First-principles data

rev-vdW-DF2 run on transition state for O diffusion into Si-terminated ZrSi2(021), axes c < a < b, the most weakly bound atom of an adsorbed layer of 4.9 O atoms/nm² (3 per cell), with the others left on the surface, between its most stable site up to 2.58 Å deep and that 2.58 to 5.16 Å deep finished: height of O above the clean surface's top atoms = -3.49 Å, distance from O to the nearest Si = 1.66 Å, distance from O to the nearest Zr = 2.09 Å, distance from O to the nearest other O of the layer = 4.22 Å, Bader charge of O = -1.54 e